Calculated properties

With r2SCAN, we obtain for the (001) facet of Hf$_3$InGaN$_2$ [No. 10] an adsorption energy of whole H2O in r2SCAN of -0.36 eV. Calculations on Mo$_2$N$_3$ [No. 193] (without spin polarization) with r2SCAN+rVV10 yield a formation energy of -0.58 eV per atom. Calculations on Tc$_2$AlGe$_3$ [No. 38] with r2SCAN yield a formation energy of -0.22 eV per atom. Calculations on the (110) facet of Al$_2$SiSe [No. 33] with r2SCAN yield an ionization potential of 4.73 eV. With r2SCAN+rVV10, we obtain for LaTa$_3$W$_2$MoS$_{12}$ [No. 11] a volume of 21.1 Å³ per atom. With r2SCAN, we obtain for KTi6Ru6Al2Bi2 [P-4m2] a volume of 18.3 Å³ per atom. With HSE06, we obtain for barium trititanate [No. 12] a theoretical least direct gap of 3.85 eV and a theoretical band gap with spin-orbit coupling of 3.81 eV. Calculations on KSc3O4 [R-3m] with PBEsol yield a formation energy of -2.94 eV per atom.